Calculated properties

* MoOCl4/SiH3Cl thermal ALD process for MoSi2 on Si-terminated hexagonal MoSi2(10-11), doses: 10 Pa for 2 s then 100 Pa for 10 s, with 5 s purges: a mean-field microkinetic model on optB88-vdW//rev-vdW-DF2 (worse than guessing on published processes) (remark: this model missed its lab check; some by-products' volatility is assumed; saturation is unsure, as dense layers rebuild the surface; self-limited growth; the amount may depend on the film's assumed reach) net GPC (Mo, 400 °C) 0.92 atoms/nm², net GPC (Si, 400 °C) 1.9 atoms/nm²
* amorphous indium gallium oxide with an atomic In:Ga ratio of 2:1, O atom (bonded to 2 In and 1 Ga at 1.91 to 2.14 Å), quenched, defect-free, sample ID 7: HSE06 on r2SCAN geometries (remark: such values missed their lab check; a learned potential made the glass) ¹⁷O quadrupole coupling constant (C_Q) 5.13 MHz